First-principles data

* NiPd (space group R-3m), -1.5% strain applied along the [11-20] axis: SevenNet-l3i5 (machine-learned potential) strain energy 1.618 meV per atom, axial stress under uniaxial loading (tensile positive) -2.655 GPa
* PdTiSi2 (space group Pmn21), +3% uniaxial deformation along [100], cell otherwise fixed: PET-MAD-S 1.6 (machine-learned potential) strain energy 8.938 meV per atom, axial stress under uniaxial loading (tensile positive) 6.441 GPa
* Hg2Cd4SSe5 (space group P3m1), -0.8% isotropic strain within the (11-20) plane: PET-OMAD-S (machine-learned potential) strain energy 0.720 meV per atom, average in-plane normal stress (+ tensile, − compressive) -0.515 GPa
* InZnNiSb (space group P3m1), +0.5% isotropic strain within the (0001) plane: SevenNet-l3i5 (machine-learned potential) strain energy 0.374 meV per atom, average in-plane normal stress (+ tensile, − compressive) 0.595 GPa
* TiO2 (space group Fd-3m), +1.2% isotropic strain within the (001) plane: MACE-MPA-0 (machine-learned potential) strain energy 1.057 meV per atom, average in-plane normal stress (+ tensile, − compressive) 0.586 GPa
* ZrHfGe2O8 (space group P422), +1.2% isotropic strain within the (001) plane: PBEsol strain energy 3.809 meV per atom, average in-plane normal stress (+ tensile, − compressive) 5.237 GPa
* GeBiSbTe4 (space group C2/m), -1% isotropic strain within the (001) plane: PET-OMat-S (machine-learned potential) strain energy 0.908 meV per atom, average in-plane normal stress (+ tensile, − compressive) -0.465 GPa
* GeZrO4 (space group P21/m), +1% uniaxial strain along [010]: rigid-ion Morse (force field) (remark: doubtful: it relaxed to a cell whose proportions differ from the given one's by over 8%) strain energy 0.858 meV per atom, axial stress under uniaxial loading (tensile positive) 2.378 GPa
* TiLi4O4 (space group Cmcm), +1% strain applied along the [001] axis: rigid-ion Morse (force field) strain energy 0.388 meV per atom, axial stress under uniaxial loading (tensile positive) 1.237 GPa
* gamma-Ge3N4, +0.75% isotropic strain within the (001) plane: PET-MAD-S 1.6 (machine-learned potential) strain energy 1.322 meV per atom, average in-plane normal stress (+ tensile, − compressive) 2.873 GPa
* GaNaK2As2 (space group Ibam), -2% isotropic strain within the (001) plane: PBEsol strain energy 3.690 meV per atom, average in-plane normal stress (+ tensile, − compressive) -1.057 GPa
* Fe2CoO4 (space group Fd-3m), -2% isotropic strain within the (001) plane: rigid-ion Morse (force field) strain energy 5.843 meV per atom, average in-plane normal stress (+ tensile, − compressive) -4.670 GPa
* GeSiO4 (space group Cmmm), +1.5% isotropic strain within the (001) plane: revPBE+D3(BJ) strain energy 4.963 meV per atom, average in-plane normal stress (+ tensile, − compressive) 6.161 GPa
* TiW (space group Pm-3m), +0.5% biaxial strain in the (001) plane: EAM (force field) strain energy 0.796 meV per atom, average in-plane normal stress (+ tensile, − compressive) 1.538 GPa
* Ir2TiZn (space group Fm-3m), -0.8% isotropic strain within the (111) plane: PBE strain energy 2.637 meV per atom, average in-plane normal stress (+ tensile, − compressive) -3.702 GPa
* Co2SrAs2 (space group I4/mmm), +6.75% [001]/[110] shear strain: MACE-MPA-0 (machine-learned potential) strain energy 7.821 meV per atom, shear stress τ 2.063 GPa
* PbSb2Te4 (space group R-3m), under biaxial strain of +4.5% in the (0001) plane, other dimensions fixed: r2SCAN+rVV10 strain energy 35.37 meV per atom, average in-plane normal stress (+ tensile, − compressive) 3.417 GPa
* GaInSc3N5 (space group I4mm), -1% strain applied along the [001] axis: PBE strain energy 0.879 meV per atom, axial stress under uniaxial loading (tensile positive) -2.460 GPa
* In2O2ClBr (space group Pmm2), +1.5% shear strain between [100] and [001]: PBE+D3(BJ) strain energy 0.179 meV per atom, shear stress τ 0.184 GPa
* ZnMg3O4 (space group R-3m), +1% strain applied along the [0001] axis: PBEsol strain energy 0.879 meV per atom, axial stress under uniaxial loading (tensile positive) 2.902 GPa
* BiAlPd4Y4 (space group P4/m), -3% strain applied along the [100] axis: MACE-MPA-0 (machine-learned potential) strain energy 3.272 meV per atom, axial stress under uniaxial loading (tensile positive) -1.532 GPa
* SnSe, nanosheet, isotropic in-plane strain of +2%: PBEsol strain energy 6.835 meV per atom, mean normal membrane stress (tension positive) 1.132 N/m
* brannerite-type ZnV2O6 (space group C2/m), -2.4% biaxial strain in the (001) plane: PBEsol strain energy 7.371 meV per atom, average in-plane normal stress (+ tensile, − compressive) -4.242 GPa
* scheelite-type SrMoO4 (space group I41/a), +3% uniaxial strain along [001]: PBE strain energy 2.624 meV per atom, axial stress under uniaxial loading (tensile positive) 2.021 GPa
* InScY2N4 (space group Pmmm), +6.75% [100]/[010] shear strain: PET-MAD-S 1.6 (machine-learned potential) strain energy 24.21 meV per atom, shear stress τ 8.572 GPa
* vacancy-ordered double perovskite Cs2PbCl6 (space group Fm-3m), +0.75% uniaxial strain along [111]: PBE strain energy 0.024 meV per atom, axial stress under uniaxial loading (tensile positive) 0.090 GPa
* Co3Mn3S8 (space group R-3m), +1.2% isotropic strain within the (0001) plane: MACE-MPA-0 (machine-learned potential) strain energy 2.052 meV per atom, average in-plane normal stress (+ tensile, − compressive) 1.764 GPa
* Ga2TeSe (space group R3m), -1% isotropic strain within the (0001) plane: SevenNet-0+D3(BJ) (machine-learned potential) strain energy 1.279 meV per atom, average in-plane normal stress (+ tensile, − compressive) -0.774 GPa
* AlCu2ScO4 (space group C2/m), +4.5% [010]/[100] shear strain: PBEsol strain energy 1.893 meV per atom, shear stress τ 1.199 GPa
* TiRb3F7 (space group P4/mbm), under biaxial strain of +1% in the (001) plane, other dimensions fixed: PBE strain energy -0.016 meV per atom, average in-plane normal stress (+ tensile, − compressive) 0.426 GPa
* Sn3Ge5 (space group P3m1), -1% isotropic strain within the (0001) plane: GFN1-xTB (tight binding) strain energy 0.971 meV per atom, average in-plane normal stress (+ tensile, − compressive) -0.757 GPa
* InScN2 (space group C2/m), +3.38% [100]/[010] shear strain: PET-MAD-S 1.6 (machine-learned potential) strain energy 4.143 meV per atom, shear stress τ 3.356 GPa